## weberite-type Na<sub>2</sub>O<sub>7</sub>Te<sub>2</sub>, N<sub>O</sub> (3-fold site), 1 in 28
PBEsol results
net spin magnetization integrated over the cell: 1 μB
largest single-site spin moment (m<sub>max</sub>): 0.582 μB

## FeRbS<sub>2</sub> (space group C2/m, #12), Cl<sub>S</sub> (2-fold site), 1 in 20
MS-B86bl results
net spin magnetization integrated over the cell: 1.001 μB
largest single-site spin moment (m<sub>max</sub>): 3.044 μB

## andalusite (Al<sub>2</sub>O<sub>5</sub>Si), Hg<sub>Al</sub> (5-fold site), 1 in 8
mBEEF results
net spin magnetization integrated over the cell: 1 μB
largest single-site spin moment (m<sub>max</sub>): 0.268 μB

## GeN<sub>8</sub>Si<sub>5</sub> (space group I-4, #82), neutral Vac<sub>Si</sub> (site 1 of 2), 28-atom cell
PBEsol results
remark: doubtful: the cell isn't fully relaxed
net spin magnetization integrated over the cell: 4 μB
largest single-site spin moment (m<sub>max</sub>): 0.452 μB

## InGa3Se3S (space group R3m), neutral Ga-on-Se antisite (site 1 of 3), 32-atom cell
rVV10 results
remark: doubtful: the moment doesn't fit the electron count, so bands are partly filled on this k-mesh
net spin magnetization integrated over the cell: 0.630 μB
largest single-site spin moment (m<sub>max</sub>): 0.109 μB

## AgC<sub>2</sub>N<sub>3</sub> (space group Pnma, #62), Te<sub>Ag</sub>, 1 in 8
optPBE-vdW results
remark: doubtful
net spin magnetization integrated over the cell: 1.001 μB

## Ga<sub>2</sub>MgN<sub>4</sub>Sn (space group I-42m, #121), In<sub>Sn</sub>, 1 in 4
r2SCAN results
remark: doubtful
net spin magnetization integrated over the cell: 0.402 μB
largest single-site spin moment (m<sub>max</sub>): 0.082 μB

## Br<sub>2</sub>HK (space group P6<sub>3</sub>/mmc, #194), neutral Vac<sub>Br</sub>, 32-atom cell
PBEsol results
net spin magnetization integrated over the cell: 1 μB

## Ge<sub>3</sub>N<sub>8</sub>SiSn<sub>2</sub> (space group R3m, #160), neutral Vac<sub>Sn</sub> (6-fold site), 28-atom cell
r2SCAN+D3(BJ) results
net spin magnetization integrated over the cell: 4 μB
largest single-site spin moment (m<sub>max</sub>): 0.547 μB

## CaS<sub>4</sub>Sr<sub>3</sub> (space group Cmmm, #65), As<sub>S</sub> (next to 1 Ca and 5 Sr), 1 in 16
r2SCAN results
net spin magnetization integrated over the cell: 1 μB
largest single-site spin moment (m<sub>max</sub>): 0.582 μB

## AlCoS<sub>7</sub>Y<sub>3</sub> (space group P6<sub>3</sub>, #173), neutral Vac<sub>Y</sub>, 24-atom cell
r2SCAN results
remark: doubtful: the moment doesn't fit the electron count, so bands are partly filled on this k-mesh
net spin magnetization integrated over the cell: 0.889 μB
largest single-site spin moment (m<sub>max</sub>): 0.226 μB

## cotunnite HfO<sub>2</sub> (space group Pnma, #62), Au<sub>Hf</sub>, 1 in 8
AM05 results
net spin magnetization integrated over the cell: 1 μB
largest single-site spin moment (m<sub>max</sub>): 0.305 μB

## Al<sub>2</sub>O<sub>3</sub> (space group P6<sub>3</sub>/mmc, #194), neutral Vac<sub>Al</sub> (5-fold site), 40-atom cell
LDA results
net spin magnetization integrated over the cell: 2.998 μB
largest single-site spin moment (m<sub>max</sub>): 0.380 μB

## AsFeO<sub>4</sub> (space group Pmn2<sub>1</sub>, #31), Ge<sub>Fe</sub>, 1 in 4
vdW-DF2 results
remark: not the ground state
net spin magnetization integrated over the cell: 14 μB
largest single-site spin moment (m<sub>max</sub>): 3.859 μB

## FeO<sub>5</sub>PZn (space group P-1, #2), neutral Vac<sub>Fe</sub> (site 1 of 2), 32-atom cell
PBEsol results
net spin magnetization integrated over the cell: 4 μB
largest single-site spin moment (m<sub>max</sub>): 2.946 μB

## Ba<sub>3</sub>O<sub>9</sub>SrTa<sub>2</sub> (space group P6<sub>3</sub>/m, #176), Cl<sub>O</sub> (5-fold site), 1 in 18
r2SCAN+D3(BJ) results
net spin magnetization integrated over the cell: 1 μB
largest single-site spin moment (m<sub>max</sub>): 0.180 μB

## Rb2K2OBr2 (space group I4/mmm), neutral K interstitial, 35-atom cell
HSE06 results
remark: doubtful
net spin magnetization integrated over the cell: 1 μB

## Al2Se5 (space group C2/m), neutral Al vacancy, 42-atom cell
rVV10 results
remark: doubtful: the moment doesn't fit the electron count, so bands are partly filled on this k-mesh
net spin magnetization integrated over the cell: 0.750 μB
largest single-site spin moment (m<sub>max</sub>): 0.081 μB

## Na3AlAs2 (space group Ibam), neutral Al vacancy, 48-atom cell
PBEsol results
remark: doubtful: the moment doesn't fit the electron count, so bands are partly filled on this k-mesh
net spin magnetization integrated over the cell: 1.788 μB
largest single-site spin moment (m<sub>max</sub>): 0.201 μB

## chalcopyrite AlCuSe<sub>2</sub>, Ni<sub>Cu</sub>, 1 in 16
PBEsol results
net spin magnetization integrated over the cell: 1 μB
largest single-site spin moment (m<sub>max</sub>): 0.667 μB

## YScO2 (space group R-3m), Bi substituting for Sc, 1 in 7
SCAN0 results
remark: doubtful: the moment doesn't fit the electron count, so bands are partly filled on this k-mesh
net spin magnetization integrated over the cell: 1 μB
largest single-site spin moment (m<sub>max</sub>): 0.083 μB

## GeS<sub>2</sub> (space group P4<sub>2</sub>/nmc, #137), Fe<sub>Ge</sub>, 1 in 8
rVV10 results
net spin magnetization integrated over the cell: 2 μB
largest single-site spin moment (m<sub>max</sub>): 1.460 μB

## MgVO2 (space group I41/amd), Mo substituting for V, 1 in 8
PBEsol results
net spin magnetization integrated over the cell: 1.069 μB
largest single-site spin moment (m<sub>max</sub>): 2.093 μB

## HfS<sub>5</sub>Se<sub>3</sub>Sn<sub>3</sub> (space group Pm, #6), Bi<sub>Sn</sub> (site 2 of 3), 1 in 9
rVV10 results
remark: doubtful: the moment doesn't fit the electron count, so bands are partly filled on this k-mesh
net spin magnetization integrated over the cell: 0.769 μB
largest single-site spin moment (m<sub>max</sub>): 0.060 μB

## CaCl<sub>2</sub>O<sub>2</sub>Pb<sub>2</sub>, neutral Vac<sub>Cl</sub> in a sheet, 35-atom cell
r2SCAN+rVV10 results
net spin magnetization integrated over the cell: 1 μB
largest single-site spin moment (m<sub>max</sub>): 0.084 μB

## LiBC4N4 (space group P-43m), zinc-on-boron substitution, 1/4 substitution
LDA results
net spin magnetization integrated over the cell: 0.999 μB
largest single-site spin moment (m<sub>max</sub>): 0.137 μB

## Al<sub>2</sub>BaO<sub>4</sub> (space group P6<sub>3</sub>22, #182), As<sub>O</sub> (5-fold site), 12.5% As
LDA results
net spin magnetization integrated over the cell: 1 μB
largest single-site spin moment (m<sub>max</sub>): 0.350 μB

## Co<sub>3</sub>O<sub>6</sub>Te (space group R3, #146), Al<sub>Co</sub> (site 3 of 3), 1 in 12
HSE12s results
remark: not the ground state
net spin magnetization integrated over the cell: 32.25 μB
largest single-site spin moment (m<sub>max</sub>): 2.722 μB

## CaGaAlS4 (space group C2/c), Sn substituting for Ga, 1 in 6
PBEsol results
net spin magnetization integrated over the cell: 0.991 μB
largest single-site spin moment (m<sub>max</sub>): 0.172 μB

## Cd<sub>3</sub>MgO<sub>6</sub>Zn<sub>2</sub> (space group Pm, #6), Cu<sub>Zn</sub> (site 1 of 2), 1 in 4
r2SCAN+rVV10 results
net spin magnetization integrated over the cell: 1 μB
largest single-site spin moment (m<sub>max</sub>): 0.646 μB

## CrMo<sub>2</sub>S<sub>2</sub>Se<sub>4</sub> (space group P3m1, #156), As<sub>Se</sub> (site 2 of 4), 1 in 16
rVV10 results
remark: doubtful
net spin magnetization integrated over the cell: 0.116 μB
largest single-site spin moment (m<sub>max</sub>): 1.564 μB

## F<sub>8</sub>MgSb<sub>2</sub>, neutral Vac<sub>F</sub> (site 1 of 3) in a sheet, 33-atom cell
r2SCAN+D3(BJ)-ATM results
net spin magnetization integrated over the cell: 1 μB
largest single-site spin moment (m<sub>max</sub>): 0.166 μB